At the r²SCAN on HSE06 geometries level, a vacancy on the oxygen sublattice complexed with scandium substituting for hafnium (VO–ScHf) in ZrHfO4 [Pc] (polar orthorhombic, layer-by-layer Hf/Zr ordering on (001), defect charge 0, total spin 1/2, O site (nearest neighbors: 2 Hf + 1 Zr, avg. 2.11 Å), defect point group ≈ C1) shows a summed spin population Σρ(Hf) of 0.16 electrons, a summed spin population Σρ(O) of 0.35 electrons, a summed spin population Σρ(Sc) of 0.20 electrons and a summed spin population Σρ(Zr) of 0.29 electrons.
According to HSE06, molybdenum substituting for antimony (MoSb) in orthorhombic Sb2S3 (Wyckoff 4c, CN = 5 (S), d_avg = 2.70 Å) (remark: a further charge may be stable) has a max. stable charge state q of 3 e.
According to r2SCAN, a Zn atom (bonded to 3 O and 1 H; to 4 O without the defect; 2.14 Å from the defect) at an O vacancy holding one H (charge +1; as H on metal; the missing O was bonded to 4 Zn; nearest metals Zn at 1.9 Å, Zn at 2.0 Å, Zn at 2.1 Å, Zn at 2.7 Å and Zn at 3.4 Å) in amorphous indium-zinc oxide (1:3 In:Zn) (remark: such values missed their lab check; a learned potential made the glass) has an electric quadrupole interaction constant C_Q(⁶⁷Zn) of 34.5 MHz and an asymmetry ηQ of the quadrupole coupling tensor of 0.49.
At the r²SCAN+rVV10 level, a zero-bias junction of FE HfO2(001) (Pca2_1) with O-terminated IrO2(100) on both sides (8 cation planes thick, rutile IrO2 strained to fit the film, abrupt single-domain model, polarization counted from cubic fluorite, polarized from bottom to top, with one O moved from the film's outermost layer into the electrode at the top interface, one per 79 Å², neutral cell, planes counted from the interface that the polarization points away from) (remark: not checked against measurements; the electrode is strained by up to 5.1%; the film became distorted at an interface) shows an out-of-plane polar cation–anion displacement in cation layer 2 of 0.12 angstrom, an out-of-plane polar cation–anion displacement in cation layer 3 of 0.20 angstrom, an out-of-plane polar cation–anion displacement in cation layer 4 of 0.20 angstrom, an out-of-plane polar cation–anion displacement in cation layer 5 of 0.20 angstrom, an out-of-plane polar cation–anion displacement in cation layer 6 of 0.20 angstrom and an out-of-plane polar cation–anion displacement in cation layer 7 of 0.18 angstrom.
At the ωB97M-V/SMD//B3LYP-D4 level, the aqueous cleavage of the Al-P bond of Al(OH)2(H2O)-PH2 (a cluster model of AlP) by HF (3 further explicit waters, etchant at 1 mol/L, a path on which the metal first binds the new group) (remark: this method missed its lab check; includes the metal's uptake of water; the metal may hold too few waters) shows an E_elec(RC) rel. to isolated reactants of -68.0 kJ mol⁻¹, an Eel(TS1) − Eel(separated reactants) for Al–F bond formation with 3 H transfers of -39.2 kJ mol⁻¹, an electronic energy of the first intermediate (bond intact, new non-water ligand on the metal) relative to the separated reactants of -105.1 kJ mol⁻¹, a relative electronic energy of TS2 (H transfer, separated reactants as zero) of -52.9 kJ mol⁻¹, a relative electronic energy of intermediate 2 with the bond uncleaved and a new ligand other than water at the metal center (separated reactants = 0) of -145.6 kJ mol⁻¹ and an electronic energy ΔE of the product complex referenced to the free reactants of -171.8 kJ mol⁻¹.
According to r²SCAN with a full core hole, an O atom (neighbours Ga at 1.85 Å (which has 4 O), Ga at 1.94 Å (4 O), In at 2.14 Å (5 O)) in amorphous In-Ga-Zn-O (In:Ga:Zn = 1:4:1) (defect-free, melt-quenched sample 6, broadened by 1 eV, energy scale aligned to the experimental peak of ZnO) (remark: such values missed their lab check; a learned potential made the glass) has an O K-edge XANES onset energy at σ = 0.25 Mb of 532.55 eV, a center of gravity of the O K-edge absorption from 528 to 548 eV of 538.58 eV, a 1st peak energy in O K-XANES (of 3 peaks) of 534.5 eV, an energy position of oxygen K-edge XANES peak 2 of 3 of 537.0 eV and an O K-edge XANES peak position (peak 3 of 3) of 542.3 eV.
At the harmonic transition-state theory on rev-vdW-DF2 level, N(CH3)3* → CH3N(CH2)CH3* + H* on Al/Cu-terminated θ-CuAl2(101) (remark: this method missed its lab check on barriers) shows a log10 of the rate constant of the forward reaction in s⁻¹ at 200 °C of -2.4, a log10 of the rate constant of the forward reaction in s⁻¹ at 300 °C of 0.2, a log10 of the rate constant of the forward reaction in s⁻¹ at 400 °C of 2.1, a base-10 logarithm of the per-site reverse rate constant in s⁻¹ at 300 °C and unit coverages of 2.9 and a base-10 logarithm of the reactive sticking coefficient at 300 °C of -7.9.
According to r2SCAN, an O atom (bonded to 1 In and 2 Ga; 3.92 Å from the defect) at an O vacancy (charge +2; the missing O was bonded to 3 Ga; nearest metals Ga at 2.2 Å, Ga at 2.6 Å, Ga at 2.9 Å, Ga at 3.1 Å and Ga at 3.1 Å) in amorphous indium-gallium oxide (1:5 In:Ga) (remark: not checked against measurements; a learned potential made the glass; without the cell's charged background, about 0.2 eV higher per unit of positive charge; with the core hole its sign may differ) has an O 1s binding energy shift without final-state effects, relative to the O average in the defect-free film of 0.41 eV and an initial-state chemical shift of the O 1s XPS binding energy from the same atom's defect-free value of 0.49 eV.